DFT (r2SCAN) predicts that BaInO2F (No. 123) has a ΔEf of -2.65 eV/atom.
r²SCAN+rVV10 gives Cs2LiScCl6 (Fm-3m) a net magnetization of 0.00 μB/atom.